{"formula": "U2RuC2", "sg": "I4/mmm", "xc": "r2SCAN", "mean Bader atomic volume of uranium [Å3]": 17.0, "mean Bader atomic volume of ruthenium [Å3]": 18.4, "mean Bader atomic volume of carbon [Å3]": 11.0}
{"formula": "C2H5N11O2", "sg": "P-1", "xc": "r²SCAN+rVV10", "mean Bader atomic volume of carbon [Å3]": 5.1, "mean Bader atomic volume of hydrogen [Å3]": 2.4, "mean Bader atomic volume of oxygen [Å3]": 15.8, "mean Bader atomic volume of nitrogen [Å3]": 12.6}
{"formula": "Ir4Th2LiSi3", "sg": "P-4m2", "xc": "r2SCAN", "mean Bader atomic volume of lithium [Å3]": 2.9, "mean Bader atomic volume of thorium [Å3]": 20.4, "mean Bader atomic volume of iridium [Å3]": 23.4, "mean Bader atomic volume of silicon [Å3]": 11.6}
{"formula": "Mg4PdPt3", "sg": "R-3m", "xc": "r2SCAN", "mean Bader atomic volume of magnesium [Å3]": 5.1, "mean Bader atomic volume of palladium [Å3]": 22.8, "mean Bader atomic volume of platinum [Å3]": 26.8}
{"formula": "CuYCaSe3", "sg": "Cmcm", "xc": "r2SCAN", "mean Bader atomic volume of calcium [Å3]": 14.5, "mean Bader atomic volume of yttrium [Å3]": 14.8, "mean Bader atomic volume of copper [Å3]": 14.4, "mean Bader atomic volume of selenium [Å3]": 32.0}
{"formula": "NaFr4Br5", "sg": "I4", "xc": "r²SCAN+rVV10", "mean Bader atomic volume of francium [Å3]": 45.6, "mean Bader atomic volume of sodium [Å3]": 11.0, "mean Bader atomic volume of bromine [Å3]": 47.9}
{"formula": "C10H2F4", "sg": "P21/c", "xc": "r²SCAN+rVV10", "mean Bader atomic volume of carbon [Å3]": 11.0, "mean Bader atomic volume of hydrogen [Å3]": 5.1, "mean Bader atomic volume of fluorine [Å3]": 14.8}
{"formula": "Sn2Pt2Ce", "sg": "P4/nmm", "xc": "r2SCAN", "mean Bader atomic volume of cerium [Å3]": 22.3, "mean Bader atomic volume of platinum [Å3]": 25.4, "mean Bader atomic volume of tin [Å3]": 19.7}